Simulation summary

[r²SCAN] Li4CaP2 (R-3m): mean Bader atomic volume of lithium = 3.7 Å3, mean Bader atomic volume of calcium = 14.4 Å3, mean Bader atomic volume of phosphorus = 43.5 Å3
[r²SCAN] LaNi2Ge (P63/mmc): mean Bader atomic volume of lanthanum = 22.7 Å3, mean Bader atomic volume of nickel = 15.2 Å3, mean Bader atomic volume of germanium = 19.2 Å3
[r2SCAN+U] Mn2Sn3O8 (C2/m): mean Bader atomic volume of manganese = 11.9 Å3, mean Bader atomic volume of tin = 10.1 Å3, mean Bader atomic volume of oxygen = 14.4 Å3
[r²SCAN] CuMnTe3 (P-1): mean Bader atomic volume of copper = 14.6 Å3, mean Bader atomic volume of manganese = 12.6 Å3, mean Bader atomic volume of tellurium = 32.6 Å3
[r²SCAN] Cr2C (Pnma): mean Bader atomic volume of chromium = 10.2 Å3, mean Bader atomic volume of carbon = 9.6 Å3
[r²SCAN] Y6SiS4 (Cmcm): mean Bader atomic volume of yttrium = 17.4 Å3, mean Bader atomic volume of silicon = 37.4 Å3, mean Bader atomic volume of sulfur = 26.9 Å3
[r²SCAN] TaSb3O8 (P1): mean Bader atomic volume of tantalum = 9.0 Å3, mean Bader atomic volume of antimony = 15.1 Å3, mean Bader atomic volume of oxygen = 13.2 Å3
[r2SCAN+rVV10] Ba2FeSe3 (Pnma): mean Bader atomic volume of barium = 27.3 Å3, mean Bader atomic volume of iron = 14.6 Å3, mean Bader atomic volume of selenium = 35.8 Å3